First-principles data

| Crystal | Symmetry | Case | Method | Result |
|---|---|---|---|---|
| BaCaIr₂N₂ | P4̄m2, tetragonal | point defect Sr_Ca, 1 out of 4 | DFT (r2SCAN) | unit-cell edge length a 3.756 Å; c 7.993 Å; ⟨d_NN⟩ (dopant site, 4-fold coordination) 2.644 Å; ΔV/V (per-atom volumes) 1.516 % |
| Ca₃Zn₂Ga₉ | C2/m, monoclinic | - | DFT (r2SCAN) | unit-cell edge length a 13.39 Å; lattice constant b 9.782 Å; c 4.294 Å |
| CaFeGaO₄ | Cmcm, orthorhombic | - | DFT (r2SCAN) | unit-cell edge length a 6.098 Å; lattice constant b 9.261 Å; c 6.406 Å |
| V₃SnO₈ | P2, monoclinic | - | DFT (r2SCAN) | unit-cell edge length a 4.536 Å; lattice constant b 5.506 Å; c 4.927 Å |